the reaction Si2H6* → SiH3SiH2* + H* on Ni/Si-terminated NiSi(111) precovered with 1.9 (Cp) per nm², 1.54 nm² cell; rev-vdW-DF2 (remark: this method missed its lab check on clean surfaces' barriers; getting through the layer probably has a higher barrier; it binds differently on the clean surface; the clean surface's cell may differ in width; the clean surface's value is doubtful); ΔE$_{TS}$ relative to the clean surface (gas-phase reference for both): 0.14 eV
surface reaction Ir(acac)3(ads) → Ir(acac)2(ads) + acac(ads) on Ir(111) at an initial Al coverage of 11.2 nm⁻², 1.61 nm² cell, acac: acetylacetonate; RPBE//rev-vdW-DF2 (remark: the surface itself rearranges; the layer rearranges into a higher form than its reference, and a lower one may exist; the search may have missed a lower arrangement of the layer; the clean surface was searched harder than the layer; DFT didn't follow the whole path; the clean surface's value is doubtful; it binds differently on the clean surface); ΔE$_{TS}$ relative to the clean surface (gas-phase reference for both): -2.00 eV
HCOOH* → COOH* + H* on Ru(0001) with 1.9 chd per nm², 1.59 nm² cell, chd: 1,3-cyclohexadiene; rev-vdW-DF2 (remark: this method missed its lab check on clean surfaces' barriers; the clean surface's cell may differ in width); ΔE$_{TS}$ relative to the clean surface (gas-phase reference for both): 0.10 eV
the reaction CH3CH2I* → CH2CH2I* + H* on Mo(110) precovered with 5.3 I per nm², 1.12 nm² cell; rev-vdW-DF2 (remark: this method missed its lab check on clean surfaces' barriers; the barrier may be too high, as the path starts above the reactants' lowest state; the clean surface's value is doubtful; the saddle is mainly another motion than the bond's breaking; further bonds break past the saddle); ΔE$_{TS}$ relative to the clean surface (gas-phase reference for both): 1.13 eV